Calculated properties

compound & space group & system & method & result \\
\hline
(10$\bar{1}$0) hexagonal Al3 Ca2 Pd1 surface & No. 194 & 9.7 Å thin film & r2SCAN+SOC & calculated electronic band gap 0.00 eV \\
WCo3Al2 & P4/mmm & (110) surface, 5.8 Å film & HSE06 & calculated electronic band gap 0.00 eV \\
(010) monoclinic As1 Bi2 S2 surface & No. 12 & 6.1 Å thin film & LDA & conduction band minimum below the vacuum level 4.57 eV \\
(11$\bar{2}$0) rhombohedral Ge2 Ni2 Ti1 Zr1 surface & No. 160 & 4.0 Å thin film & MACE-MPA-0 (machine-learned potential) & surface energy σ 1.76 J/m² \\